Computed values

Task: estimate the r²SCAN, without spin-orbit coupling, over all directions result for cubic strontium tin oxide (#221).
Answer: mean electron effective mass 0.23 electron masses

Q: What does r²SCAN, without spin-orbit coupling, over all directions give for tetragonal Al₄CON₂ (#121)?
A: The mean electron effective mass is 0.41 electron masses.

Task: estimate the HSE06 with spin-orbit coupling where it matters, over all directions result for ZrGe2O6 (P42/mnm).
Answer: mean electron effective mass 0.75 electron masses

Q: What does HSE06 with spin-orbit coupling where it matters, over all directions give for delafossite CuGaO2 (R-3m)?
A: The mean electron effective mass is 0.48 electron masses.

Task: estimate the r²SCAN+rVV10, without spin-orbit coupling, over all directions result for cubic Cs₂AgBiBr₆ (caesium silver bismuth bromide) (#225).
Answer: mean electron effective mass 0.30 electron masses

Task: estimate the r2SCAN meta-GGA result for triclinic Hf₃SnO₈ (#1).
Answer: mean electron effective mass 1.28 electron masses

Q: What does HSE06 with spin-orbit coupling where it matters, over all directions give for monoclinic CuIn₂AsTe₂ (#8) (carriers: electrons)?
A: The mean electron effective mass is 0.06 electron masses.

Q: What does r²SCAN, without spin-orbit coupling, over all directions give for laurionite-type lead hydroxide iodide?
A: The mean electron effective mass is 0.66 electron masses.

Task: estimate the HSE06 with spin-orbit coupling where it matters, over all directions result for tetragonal PbAl₂S₄ (#97).
Answer: mean electron effective mass 0.31 electron masses

Task: estimate the r2SCAN meta-GGA result for orthorhombic Ti₃GeO₈ (#71).
Answer: mean electron effective mass 1.07 electron masses

Q: What does HSE06 with spin-orbit coupling where it matters, over all directions give for AgInSnS4 (Imma)?
A: The mean electron effective mass is 0.19 electron masses.

Q: What does HSE06 with spin-orbit coupling where it matters, over all directions give for orthorhombic BiInO₄ (#65)?
A: The mean electron effective mass is 0.16 electron masses.

Q: What does r²SCAN, without spin-orbit coupling, over all directions give for CsZr2(AsO4)3 (R-3c)?
A: The mean electron effective mass is 6.14 electron masses.

Task: estimate the r2SCAN meta-GGA result for zircon-type ScPO4 (I41/amd).
Answer: mean electron effective mass 4.47 electron masses

Task: estimate the r2SCAN meta-GGA result for K2GeF6 (P-3m1).
Answer: mean electron effective mass 0.64 electron masses

Task: estimate the r2SCAN meta-GGA result for PbB2Se4 (I422).
Answer: mean electron effective mass 0.71 electron masses